Calculations on titanium impurity atoms dissolved in Mo$_{2}$C [Pbcn] (chemical potentials bounded by the elemental phases or spontaneous vacancy formation, competing compounds not considered) with DFT-r2SCAN (remark: this method missed its lab check) yield an equilibrium activation energy of diffusion by Mo vacancies, from its most stable site (Mo-rich) of 5.17 eV and an equilibrium activation energy of diffusion by Mo vacancies, from its most stable site (C-rich) of 4.92 eV.